We ran LDA on cubic NiHfGe (F-43m, #216) and found that its E_f is -0.84 eV per atom.